With PBEsol ΔSCF on HSE06 geometries, we obtain for an O atom (bonded to 1 H at 0.98 Å, 1 Zn at 1.96 Å and 1 Ga at 1.99 Å; bonded to the added H; 1.7 Å into the amorphous InGaZnO4 from the interface) at Cu on Ga's site with added H (charge 0; spin moment 1 μB; 1.5 Å into the amorphous InGaZnO4 from the interface) in a stack of amorphous Al$_2$O$_3$ film on amorphous InGaZnO$_4$ (remark: atoms' shifts narrowly missed their lab check; one small model of the interface; the mean of any spin-split line; includes a wider rearrangement of the stack) an oxygen 1s binding energy minus its average over the interior of the amorphous InGaZnO$_4$ lacking the defect of 1.40 eV.

Calculations on the $\mathrm{B_{Mg}}$-$\mathrm{Na_{Mg}}$ associate in magnesium oxide (Fm-3m, no. 225) (charge 0, atom: O with 1 B at 1.40 Å, 3 Mg at 2.14 to 2.25 Å and 1 Na at 2.24 Å, 1.4 Å from the defect) with PBEsol ΔSCF on r2SCAN geometries (remark: such values missed their lab check) yield an O 1s core-level shift relative to the perfect crystal of 1.53 eV.

Calculations on an O atom (in C5H2F6O2; bonded to H and C; donating an H bond to O) of reacted hexafluoroacetylacetone (enol) (inserted into a surface Ge-Si bond) on (OH + H)/Si$_{0.5}$Ge$_{0.5}$(100) (Si–OH and Ge–H on each dimer, alternate sides of the row) (adsorbed at an areal density of 0.82/nm²) with PBEsol ΔSCF on r2SCAN+rVV10 geometries (remark: not checked against measurements; one random arrangement of the alloy; other products may be lower) yield an O 1s BE shift vs. O bound to H and C in Hhfac vapor of -2.62 eV.

With PBEsol ΔSCF on HSE06 geometries, we obtain for an O atom (bonded to 2 Si at 1.62 to 1.67 Å with an angle of 137°; 3.2 Å from the defect's centre; 0.8 Å into the amorphous SiO2 from the interface) at interstitial H (charge -1; 2.4 Å into the amorphous SiO2 from the interface) in a stack of SiO$_2$ layer on the (111) surface of silicon (remark: atoms' shifts narrowly missed their lab check; one small model of the interface; a bond of the stack has broken) a defect-induced shift in the O 1s binding energy of the same atom of -0.30 eV, a ΔE$_B$^initial(O 1s) vs. the same atom without the defect of -0.30 eV and a core-hole screening contribution to the O 1s shift with respect to the same atom in the absence of the defect of 0.00 eV.

With r2SCAN ΔSCF, we obtain for the $\mathrm{Sr_{Zr}}$-$\mathrm{Ta_{Zr}}$ associate in monoclinic zirconia (charge -1, atom: O with 1 Ta at 1.95 Å, 1 Zr at 2.00 Å and 1 Sr at 2.29 Å, 2.0 Å from the defect) (remark: such values missed their lab check) an O 1s binding energy shift with respect to the corresponding site in the pristine bulk of -0.17 eV, an O 1s BE shift referenced to the mean over O sites in the pristine host of -0.39 eV, an O 1s BE shift due to initial-state effects, relative to the same lattice site in the pristine bulk of -0.22 eV and a final-state relaxation contribution to the O 1s BE shift from the perfect-lattice value at the same site of 0.05 eV.

With r2SCAN ΔSCF on r2SCAN+rVV10 geometries, we obtain for an O atom (in Cl3HMoO2; bonded to O and Mo) of the adsorbed product of the step O-MoCl4* + H2O2 → O-MoCl3(OOH)* + HCl (earlier: MoCl5 binds at O-H and loses Cl as HCl) on α-cristobalite SiO2(101) with 4.9 single silanols per nm² (coverage 0.61 per nm²) (remark: not checked against measurements; the product may have lower forms; less sure, as electrons probably drifted into a level that the hole pulls down) a ΔE$_B$(O 1s) relative to gas-phase H$_2$O$_2$ (O bonded to H and O) of -1.66 eV and a core-hole screening contribution to the O 1s binding-energy shift relative to O bonded to H and O in gaseous H$_2$O$_2$ of -3.20 eV.

Calculations on an O atom (of a hydroxyl; neighbours Ga at 1.96 Å (which has 5 O), In at 2.21 Å (5 O), In at 2.46 Å (6 O); H at 0.974 Å; 0.97 Å from the defect) at an O vacancy holding two H (charge +2; as one H on metal and a hydroxyl; the missing O was bonded to 2 In and 2 Ga; nearest metals Ga at 1.7 Å, In at 2.3 Å, In at 2.4 Å, Ga at 2.6 Å and In at 3.5 Å) in non-crystalline In–Ga–Zn oxide with [In]:[Ga]:[Zn] = 3:2:1 with r2SCAN ΔSCF (remark: a learned potential made the glass; without the cell's charged background, about 0.2 eV higher per unit of positive charge) yield a ΔBE(O 1s) relative to the O mean in the defect-free film of 1.52 eV.

Calculations on an O atom (of a hydroxyl; neighbours Zn at 1.89 Å (which has 4 O), Zn at 1.97 Å (5 O); H at 0.968 Å; 0.97 Å from the defect) at interstitial H (charge -1; as a hydroxyl; nearest metals Zn at 2.4 Å, Zn at 2.5 Å, Ga at 2.9 Å, Ga at 3.2 Å and In at 3.3 Å) in non-crystalline In–Ga–Zn oxide with [In]:[Ga]:[Zn] = 3:1:2 with LAK ΔSCF on r2SCAN geometries (remark: a learned potential made the glass; it may ionize in a larger cell; metals trap two of the electrons, and in HSE06 such forms are almost never as stable as charge +1; includes a lasting rearrangement of the glass; without the cell's charged background, about 0.2 eV higher per unit of positive charge) yield a ΔBE(O 1s) relative to the O mean in the defect-free film of 1.32 eV.

With HSE06 ΔSCF, we obtain for an O atom (bonded to 1 Si at 1.60 Å and 1 In at 2.08 Å with an angle of 135°; 2.4 Å from the defect's centre; 0.7 Å into the amorphous SiO2 from the interface) at interstitial H (charge +1; 0.6 Å into the amorphous InGaZnO4 from the interface) in a stack of amorphous InGaZnO$_4$ with an amorphous SiO$_2$ overlayer (model #2) (remark: atoms' shifts narrowly missed their lab check; one small model of the interface; atoms move off their sites) a defect-induced shift in the O 1s binding energy of the same atom of 1.02 eV.

With r2SCAN ΔSCF, we obtain for an O atom (neighbours Ga at 1.93 Å (which has 3 O), Ga at 1.93 Å (4 O), Zn at 1.96 Å (4 O), In at 2.53 Å (6 O); 2.78 Å from the defect) at an O vacancy holding one H (charge +1; as H on metal; the missing O was bonded to 1 In, 2 Ga and 1 Zn; nearest metals Ga at 1.8 Å, In at 2.3 Å, Ga at 2.8 Å, Zn at 2.9 Å and Zn at 3.2 Å) in non-crystalline In–Ga–Zn oxide with [In]:[Ga]:[Zn] = 1:4:1 (remark: not checked against measurements; a learned potential made the glass; without the cell's charged background, about 0.2 eV higher per unit of positive charge) a ΔBE(O 1s) relative to the O mean in the defect-free film of 0.78 eV.

Calculations on an O atom (bonded to C; one of 2 alike) of intact adsorbed RuCpEt(CO)2 on adsorbate-free Cu (111) facet (adsorbed at an areal density of 1.14/nm²) with PBEsol ΔSCF on r2SCAN+rVV10 geometries (remark: not checked against measurements) yield a core-level O 1s binding-energy shift (relative to O bonded to C in gaseous RuCpEt(CO)2, after adding the adsorbate-free surface's work function) of -2.14 eV.

With r2SCAN ΔSCF, we obtain for a hydroxyl's O at an O vacancy holding two H (charge +2) in amorphous In-Ga-Zn oxide (In:Ga:Zn = 1:1:4) (remark: a learned potential made the glass; without the cell's charged background, about 0.2 eV higher per unit of positive charge; some sites aren't minima in HSE06) an avg. ΔBE(O 1s) (6 sites, vs. mean O BE of the defect-free film) of 1.42 eV, an E$_b$(O 1s, lowest of 6 sites) − E$_b$(O 1s, defect-free film mean) of 0.85 eV and an O 1s binding energy minus its mean over O atoms in the defect-free film, highest of 6 sites of 1.93 eV.

With PBEsol ΔSCF on HSE06 geometries, we obtain for an O atom (bonded to 1 C at 1.49 Å and 2 Al at 1.75 to 2.17 Å; 2.1 Å from the defect's centre; 0.6 Å into the amorphous Al2O3 from the interface at the C face (000-1) of 4H-SiC) at an O vacancy (charge +2; 1.8 Å into the amorphous Al2O3 from the interface at the C face (000-1) of 4H-SiC) in a stack of Al$_2$O$_3$ on (0001) 4H-SiC (remark: atoms' shifts narrowly missed their lab check; one small model of the interface; includes a wider rearrangement of the stack; atoms move off their sites) an oxygen 1s binding energy minus its average over the interior of the amorphous Al$_2$O$_3$ lacking the defect of 0.89 eV, an O 1s initial-state shift with respect to the average binding energy in the interior of the amorphous Al$_2$O$_3$ without the defect of 1.77 eV and a total minus initial-state O 1s BE shift, both measured from the mean line inside the amorphous Al$_2$O$_3$ with the defect absent of -0.88 eV.

Calculations on an O atom (bonded to 2 Ga at 1.84 to 1.93 Å and 1 In at 2.16 Å; 1.5 Å from the defect's centre; 6.6 Å into the amorphous InGa3Zn2O8 from the interface) at an O vacancy (charge +2; 6.5 Å into the amorphous InGa3Zn2O8 from the interface) in a stack of amorphous Al$_2$O$_3$ film on amorphous InGa$_3$Zn$_2$O$_8$ with r2SCAN ΔSCF on HSE06 geometries (remark: atoms' shifts narrowly missed their lab check; one small model of the interface; includes a wider rearrangement of the stack; atoms move off their sites) yield an oxygen 1s binding energy minus its average over the interior of the amorphous InGa$_3$Zn$_2$O$_8$ lacking the defect of 1.01 eV.

Calculations on an O atom (neighbours Ga at 1.88 Å (which has 4 O), Ga at 1.88 Å (4 O), Ga at 1.94 Å (4 O); 2.22 Å from the defect) at an O vacancy (charge +2; the missing O was bonded to 2 In and 2 Ga; nearest metals Ga at 1.7 Å, Ga at 2.2 Å, In at 2.5 Å, In at 2.9 Å and Ga at 3.1 Å) in amorphous In-Ga-O with In:Ga = 1:5 with r2SCAN ΔSCF (remark: not checked against measurements; a learned potential made the glass; includes a lasting rearrangement of the glass; without the cell's charged background, about 0.2 eV higher per unit of positive charge) yield a ΔBE(O 1s) relative to the O mean in the defect-free film of 1.09 eV.

Calculations on an O atom (bonded to 2 Si at 1.62 Å with an angle of 128°; 2.2 Å from the defect's centre; 5.3 Å into the amorphous SiO2 from the interface) at a Si dangling bond (backed by three O) with added Cl (charge 0; 4.6 Å into the amorphous SiO2 from the interface) in a stack of SiO$_2$ on Si$_{0.75}$Ge$_{0.25}$(110) biaxially strained to the Si lattice constant with PBEsol ΔSCF on HSE06 geometries (remark: atoms' shifts narrowly missed their lab check; one small model of the interface) yield an oxygen 1s binding energy minus its average over the interior of the amorphous SiO$_2$ lacking the defect of 0.00 eV, an O 1s initial-state shift with respect to the average binding energy in the interior of the amorphous SiO$_2$ without the defect of 0.09 eV and a total minus initial-state O 1s BE shift, both measured from the mean line inside the amorphous SiO$_2$ with the defect absent of -0.09 eV.

With r2SCAN ΔSCF, we obtain for an O atom (of a hydroxyl; neighbours Zn at 2.01 Å (which has 4 O), Zn at 2.03 Å (4 O), Zn at 2.07 Å (4 O); H at 0.968 Å; 0.97 Å from the defect) at interstitial H (charge +1; as a hydroxyl; nearest metals Zn at 2.3 Å, Zn at 2.5 Å, Zn at 2.5 Å, Zn at 2.6 Å and Zn at 2.7 Å) in amorphous Ga-Zn oxide (Ga:Zn = 1:5) (remark: a learned potential made the glass; without the cell's charged background, about 0.2 eV higher per unit of positive charge) a ΔBE(O 1s) relative to the O mean in the defect-free film of 1.83 eV.

Calculations on Si on La's site next to Zr on La's site in hexagonal La2O3 (P-3m1) (charge +2, atom: O with 1 Si at 1.68 Å, 1 Zr at 2.20 Å and 2 La at 2.54 Å, 1.7 Å from the defect) with r2SCAN ΔSCF (remark: such values missed their lab check) yield an O 1s binding energy shift with respect to the corresponding site in the pristine bulk of 1.62 eV, an O 1s BE shift referenced to the mean over O sites in the pristine host of 1.75 eV, an O 1s BE shift due to initial-state effects, relative to the same lattice site in the pristine bulk of 0.94 eV and a final-state relaxation contribution to the O 1s BE shift from the perfect-lattice value at the same site of 0.68 eV.

Calculations on an O atom (bonded to 2 Si at 1.60 to 1.61 Å with an angle of 148°; 4.8 Å from the defect's centre; 2.5 Å into the amorphous SiO2 from the interface) at an O vacancy (charge 0; 5.4 Å into the amorphous SiO2 from the interface) in a stack of SiO$_2$ on (1-100) 4H-SiC with HSE06 ΔSCF (remark: atoms' shifts narrowly missed their lab check; one small model of the interface) yield a defect-induced shift in the O 1s binding energy of the same atom of -0.06 eV.

Calculations on an O atom (bonded to 4 Hf at 2.09 to 2.69 Å; 2.7 Å from the defect's centre; 3.4 Å into the amorphous HfO2 from the interface) at an O dangling bond (backed by one Hf) (charge -1; 2.0 Å into the amorphous HfO2 from the interface) in a stack of amorphous HfO$_2$/monolayer WS$_2$ stack with PBEsol ΔSCF on HSE06+D3(BJ) geometries (remark: atoms' shifts narrowly missed their lab check; one small model of the interface) yield a defect-induced shift in the O 1s binding energy of the same atom of -0.22 eV, a ΔE$_B$^initial(O 1s) vs. the same atom without the defect of -0.20 eV and a core-hole screening contribution to the O 1s shift with respect to the same atom in the absence of the defect of -0.02 eV.

Calculations on an O atom (neighbours Ga at 1.88 Å (which has 4 O), Zn at 2.06 Å (4 O), Zn at 2.09 Å (4 O), In at 2.17 Å (5 O); 2.38 Å from the defect) at an O vacancy (charge +2; the missing O was bonded to 1 Ga and 3 Zn; nearest metals Zn at 2.2 Å, Ga at 2.3 Å, Zn at 2.5 Å, Zn at 2.6 Å and Ga at 3.1 Å) in non-crystalline In–Ga–Zn oxide with [In]:[Ga]:[Zn] = 1:3:6 with r2SCAN ΔSCF (remark: not checked against measurements; a learned potential made the glass; includes a lasting rearrangement of the glass; without the cell's charged background, about 0.2 eV higher per unit of positive charge) yield a ΔBE(O 1s) relative to the O mean in the defect-free film of 0.54 eV.

With HSE06 ΔSCF, we obtain for an O atom (bonded to 1 B at 1.37 Å and 1 Si at 1.66 Å with an angle of 144°; bonded to the added B; 5.4 Å into the amorphous Si4O5N2 from the interface) at a Si dangling bond (backed by two N and one O) with B in place of the Si (charge 0; 4.0 Å into the amorphous Si4O5N2 from the interface) in a stack of Si$_4$O$_5$N$_2$ layer on the (001) surface of silicon (remark: atoms' shifts narrowly missed their lab check; one small model of the interface) a defect-induced shift in the O 1s binding energy of the same atom of 0.11 eV.

With PBEsol ΔSCF on HSE06 geometries, we obtain for an O atom (bonded to 2 Si at 1.62 to 1.63 Å with an angle of 149°; 2.7 Å from the defect's centre; at the Si0.75Ge0.25/SiO2 interface at the channel's lower face) at a Si dangling bond (backed by two Ge and one O) with added CH3 (charge 0; 1.1 Å into the amorphous SiO2 from the Si0.75Ge0.25/SiO2 interface at the channel's lower face) in a stack of HfO$_2$/SiO$_2$ on Si$_{0.75}$Ge$_{0.25}$(001) pseudomorphically strained to Si (remark: atoms' shifts narrowly missed their lab check; one small model of the interface; the alloy is an ordered stand-in) an O 1s core-level shift relative to the mean binding energy inside the defect-free amorphous SiO$_2$ on the channel's upper face of -1.24 eV, an O 1s shift, initial-state part, relative to the mean line inside the defect-free amorphous SiO$_2$ on the upper face of the channel of -0.26 eV and a screening part of the O 1s core-level binding-energy shift vs. the average line in defect-free a-SiO$_2$ on the channel's upper face of -0.98 eV.

With r2SCAN ΔSCF, we obtain for an O atom (neighbours Ga at 1.89 Å (which has 4 O), Ga at 1.99 Å (5 O), In at 2.20 Å (6 O), In at 2.31 Å (7 O); 2.47 Å from the defect) at interstitial H (charge -1; as H on metal; nearest metals Ga at 1.7 Å, In at 2.0 Å, Ga at 2.6 Å, In at 3.6 Å and Ga at 3.7 Å) in amorphous In-Ga-O with In:Ga = 3:1 (remark: not checked against measurements; a learned potential made the glass; usually not the lowest form at this charge; without the cell's charged background, about 0.2 eV higher per unit of positive charge) a ΔBE(O 1s) relative to the O mean in the defect-free film of -0.08 eV.